r2SCAN+rVV10 predicts that NMe3 adsorbed on Ru(0001), with a full layer of H in fcc hollows (molecular adsorbate, areal density 0.99 nm⁻²) has a shortest nonbonded distance from adsorbate N to surface Ru of 3.02 Å.